Within PBEsol on HSE06 geometries, the V(N)–Li(Al) center in AlN (aluminium nitride) (charge 0, spin 1/2, about Cs symmetry, nucleus: Al with 3 N at 1.84 to 1.85 Å, with the most spin, mean of 2 alike) is found to have a ²⁷Al quadrupolar coupling constant of 20.4 MHz and a local spin population from Voronoi analysis of 0.226 electrons. The V(Al)–N(O) center in theta-aluminum(III) oxide (charge +3, spin 1/2, on the Al site with 4 O at a mean 1.77 Å and the O site with 3 Al at a mean 1.83 Å, about Cs symmetry, nucleus: Al with 4 O at 1.74 to 1.89 Å, 2.86 Å from the atom with the most spin, mean of 2 alike) was studied in r²SCAN on HSE06 geometries, where its ²⁷Al quadrupolar coupling constant equals 15.7 MHz and its local spin population from Voronoi analysis equals 0.001 electrons.